Calculated properties

Fe2Pd5Zn in Pbam, No. 55
functional: r²SCAN
Fe 3d projected DOS at the Fermi level (states/eV per Fe atom): 0.85
Pd 4d projected DOS at the Fermi level (states/eV per Pd atom): 0.15
Zn 3d projected DOS at the Fermi level (states/eV per Zn atom): 0.004

HgSn3SbAs in P2_1/m, No. 11
functional: r2SCAN+rVV10
Hg 5d projected DOS at the Fermi level (states/eV per Hg atom): 0.018
Sn 5s projected DOS at the Fermi level (states/eV per Sn atom): 0.065
Sn 5p projected DOS at the Fermi level (states/eV per Sn atom): 0.43
Sb 5s projected DOS at the Fermi level (states/eV per Sb atom): 0.058
Sb 5p projected DOS at the Fermi level (states/eV per Sb atom): 0.38
As 4s projected DOS at the Fermi level (states/eV per As atom): 0.065

AgBi2SnS5 in Cmc2_1, No. 36
functional: r2SCAN+rVV10
Ag 4d projected DOS at the Fermi level (states/eV per Ag atom): 0.071
Bi 6s projected DOS at the Fermi level (states/eV per Bi atom): 0.004
Bi 6p projected DOS at the Fermi level (states/eV per Bi atom): 0.18
Sn 5s projected DOS at the Fermi level (states/eV per Sn atom): 0.54
Sn 5p projected DOS at the Fermi level (states/eV per Sn atom): 0.18
S 3p projected DOS at the Fermi level (states/eV per S atom): 0.23

Mg2FeGa3 in Cmcm, No. 63
functional: r²SCAN
Fe 3d projected DOS at the Fermi level (states/eV per Fe atom): 0.63
Ga 4s projected DOS at the Fermi level (states/eV per Ga atom): 0.055
Ga 4p projected DOS at the Fermi level (states/eV per Ga atom): 0.22

CaAgAu3 in Cmcm, No. 63
functional: r²SCAN
Ca 3d projected DOS at the Fermi level (states/eV per Ca atom): 0.26
Ag 4d projected DOS at the Fermi level (states/eV per Ag atom): 0.052
Au 5d projected DOS at the Fermi level (states/eV per Au atom): 0.050

La5Se6 in C2/m, No. 12
functional: r2SCAN+rVV10
La 5d projected DOS at the Fermi level (states/eV per La atom): 0.81
La 4f projected DOS at the Fermi level (states/eV per La atom): 0.15
Se 4p projected DOS at the Fermi level (states/eV per Se atom): 0.064

LaMgCo2Ge2 in P4mm, No. 99
functional: r²SCAN
La 5d projected DOS at the Fermi level (states/eV per La atom): 0.72
La 4f projected DOS at the Fermi level (states/eV per La atom): 0.062
Co 3d projected DOS at the Fermi level (states/eV per Co atom): 0.66
Ge 4s projected DOS at the Fermi level (states/eV per Ge atom): 0.023
Ge 4p projected DOS at the Fermi level (states/eV per Ge atom): 0.36

Mg2CuN in Cmcm
functional: r²SCAN
Cu 3d projected DOS at the Fermi level (states/eV per Cu atom): 0.049
N 2p projected DOS at the Fermi level (states/eV per N atom): 0.19